Compound; Space group; System; Method; Result
PdNb₈; -; (001)-cut slab, film thickness ~14 Å, {110}-oriented with respect to the parent cubic axes, Zr in place of the outermost Nb; HISS+SOC; computed energy gap 0.00 eV
ordered Ga₀.₂Al₀.₈P₀.₄Sb₀.₆; Imm2; -; HSE06; "computed width of the largest electronic gap close to E_F 1.376 eV; computed highest occupied to lowest unoccupied eigenvalue gap 1.376 eV"
ZnMnIn₂F₆; Fm3̄m; iron substitutional on manganese (Fe_Mn), substituted fraction x = 1/4; r2SCAN+rVV10; "total magnetic moment per cell 19 Bohr magnetons; largest atomic spin magnetic moment 4.410 Bohr magnetons"
Cr2Al; P-3m1; (10-10) surface, 7.0 Å film; r²SCAN; surface formation energy 3.42 J m⁻²